With optB88-vdW//rev-vdW-DF2, we obtain for Al(CH3)3 adsorbed on Mo(110) with a precoverage of 7.1 CH3 nm⁻² (1.12 nm² cell) (remark: the same calculation in rev-vdW-DF2 missed its lab check on clean surfaces; an adsorbed state may be short-lived; it binds differently on the clean surface) a change in adsorption energy from the clean surface (positive if weaker) of 1.10 eV.

With r2SCAN+rVV10, we obtain for polar orthorhombic (Pca21) HfO2 with La on 12.5% of the cation sites and W on 6.25% of the cation sites (stress-free, one quasi-random Hf26La4W2O64 cell) a volume per cation site of 34.77 Å³ and a mean polar displacement of the anions from their fluorite sites of 0.257 Å.

With HISS, we obtain for a Si dangling bond (backed by two Si and one Ge) near the interface of SiO2 on Si0.75Ge0.25(110) strained to Si (0.9 Å into the Si0.75Ge0.25 from interface 2) (remark: one site in one model; the same calculation in HSE06 failed its lab check on Si and SiC) an effective correlation energy U (charge 0) of 1.19 eV.

Calculations on gaseous SbClBr (name: bromochloroantimony) with ωB97X-D3(BJ) yield a Hirshfeld charge on the Sb atom of 0.33 e, a Hirshfeld charge on the Cl atom of -0.18 e, a Hirshfeld charge on the Br atom of -0.15 e, a Hirshfeld spin population on the Sb atom of 0.83, a Hirshfeld spin population on the Cl atom of 0.08 and a Hirshfeld spin population on the Br atom of 0.09.